β-phase Ga2O3 (C2/m) at a doping level of 1.6×10²¹ cm⁻³ (As substituting for 4.17% of the Ga atoms), neutral impurity under periodic boundary conditions, site surrounded by 6 O, site-symmetry group m (C_s), cell held at the undoped r2SCAN lattice, without spin-orbit coupling by HSE06 on r2SCAN geometries (remark: not checked against measurements; another form is close in energy, and other methods may prefer it) -> computed mean energy of the As s level in the gap (above the valence band edge) 2.02 eV, computed bottom of the As s level in the gap (above the valence band edge) 1.97 eV, computed top of the As s level in the gap (above the valence band edge) 2.07 eV, filling of the As s level in the gap 100 %, share on As of the As s level in the gap 30 %